Simulation summary

Calculations on hafnium oxide (HfO2) (Pca2_1, No. 29) (polar orthorhombic structure, axes b < c < a, in shear on (001) along [100], other stresses relaxed) with r2SCAN meta-GGA yield a Hf-O bond length (most elongated bond of this type) under a shear strain of 0% of 2.235 Å, a Hf-O bond length (most elongated bond of this type) under a shear strain of 1.4% of 2.253 Å, a Hf-O bond length (most elongated bond of this type) under a shear strain of 3.5% of 2.290 Å, a Hf-O bond length (most elongated bond of this type) under a shear strain of 5.2% of 2.331 Å, a Hf-O bond length (most elongated bond of this type) under a shear strain of 6.1% of 2.361 Å and a Hf-O bond length (most elongated bond of this type) under a shear strain of 7% of 2.399 Å.